First-principles data

We ran RPBE on the (110) surface of Ce3Ni3Sb4 [I-43d] and found that its E_ads of CH (RPBE) is 1.79 eV.